compound	case	functional	remark	result
W-for-Sc substitution at the Σ3 (112)[1-10] STGB of L1₂-ordered Al3Sc	boundary loaded with 0.61 solute atoms per nm²	r²SCAN	-	shortest W-Al distance 2.67 Å; Bader charge of the W solute -3.67 e; expansion normal to the boundary, relative to the clean one -0.05 Å
W replacing Al at the (211) twin in θ-phase CuAl2	boundary loaded with 2.71 solute atoms per nm²	r²SCAN	may include another fault beside the boundary	shortest W-Al distance 2.61 Å; shortest W-Cu distance 2.73 Å; Bader charge of the W solute -1.50 e; expansion normal to the boundary, relative to the clean one -0.01 Å